Simulation summary

At the r²SCAN+U level, MnNbSbO$_{6}$ in P-42$_{1}$m shows a D$_{calc}$ of 5.71 g/cm^3 and an E$_{hull}$ (compound itself excluded from the hull) of 35 meV per atom.
According to DFT-r2SCAN, perovskite zinc metagermanate in Pnma has a D$_{calc}$ of 6.67 g/cm^3, an E$_{hull}$ (compound itself excluded from the hull) of 100 meV per atom and an energy of cohesion of 4.45 eV per atom.
According to DFT-r2SCAN, SrCaMgIn$_{7}$ in Pmm2 has a D$_{calc}$ of 5.67 g/cm^3, an E$_{hull}$ (compound itself excluded from the hull) of 39 meV per atom, an energy of cohesion of 2.61 eV per atom and a Fermi-level density of states of 0.27 per eV per atom.
At the r²SCAN+U level, KMo2F7 in I4/mmm shows a D$_{calc}$ of 4.48 g/cm^3 and an E$_{hull}$ (compound itself excluded from the hull) of 94 meV per atom.